At the DFT-PBEsol level, Li2Ga2SO3 [Pc, No. 7] shows a formation energy referenced to the Pna21 phases of LiGaO2 and LiGaS2 of 57.40 meV atom⁻¹.